First-principles data

Task: estimate the DFT (r2SCAN) result for a Ga atom (bonded to 4 O at 1.82 to 1.90 Å) in amorphous InGaZnO₄ quenched at 270 K/ps (quenched, defect-free, sample ID 4) (remark: such values missed their lab check; a learned potential made the glass).
Answer: quadrupole coupling C_Q of ⁷¹Ga -17.4 MHz and field-gradient asymmetry η 0.73